DFT results

compound, case, theory, remark, harmonic vibrational frequency [cm^-1]
beta-Ga2O3, "C_O–Sn_Ga center, charge +1, at a 3-fold site of O and a 6-fold site of Ga, Cs symmetry, local vibrational mode: the only one, mainly a stretch of Sn-C", HSE06 at r²SCAN's lattice, "its lab check passed, but had no case like this; may lie within the host's longitudinal optical band", 847